DFT results

Hf4CN (I-4m2) by PET-OMAD-S (machine-learned potential) => K0 163 GPa
WMoSe₄ (P-6m2) by rVV10 => K0 51 GPa